Compound  Space group  Case  Functional  Result
MgZn$_6$O$_7$  Imm2  neutral vacant Zn site (site 1 of 3), 28-atom cell, from the pure elements  r²SCAN  formation energy 6.21 eV
tetragonal Cd2Cu9Pr  P4/mbm, #127  -  GGA-PBEsol  spin polarisation near the Fermi level 54.78 %; largest spin moment on one atom 2.050 μB